Computed values

[ωB97M-V//ωB97X-D3(BJ)] Ge(SH)₄⁻(g) → Ge(SH)₃(g) + SH⁻(g) (remark: not checked against measurements): dissociation energy at 0 K = 1.85 eV
[r2SCAN] In-Ga-O in the amorphous phase (In:Ga at. ratio 1:5), In atom (bonded to 5 O; to 6 O without the defect; 2.55 Å from the defect) at an O vacancy holding two H (charge +2; as one H on metal and a hydroxyl; the missing O was bonded to 1 In and 3 Ga; nearest metals Ga at 1.9 Å, Ga at 2.2 Å, Ga at 2.3 Å, In at 2.5 Å and Ga at 3.6 Å) (remark: such values missed their lab check, which had only other elements; a learned potential made the glass): quadrupole coupling C_Q of ¹¹⁵In = -150 MHz, field-gradient asymmetry η = 0.73
[LAK + Boltzmann transport with a constant mean free path] Hg₃Mg₅ in #193, r2SCAN structure (remark: the same calculation in r2SCAN missed its lab check): apparent carrier density from the size of the mean Hall coefficient at 295 K = 1.42 ×10²² cm⁻³, Hall mobility at 295 K per nm of mean free path = 2.58 cm²/(V s)
[r2SCAN] amorphous InGaZnO₄ generated with a cooling rate of 3 K/ps, Ga atom (bonded to 4 O; 3.92 Å from the defect) at an O vacancy (charge 0; the missing O was bonded to 1 Ga and 2 Zn; nearest metals Zn at 1.5 Å, Ga at 1.7 Å, Zn at 1.9 Å, Zn at 3.2 Å and Zn at 3.5 Å) (remark: not checked against measurements; a learned potential made the glass; with the core hole its sign may differ): initial-state Ga 1s binding-energy shift (relative to its element's mean in the defect-free film) = 0.41 eV, initial-state Ga 1s binding-energy shift (relative to the same atom without the defect) = -0.12 eV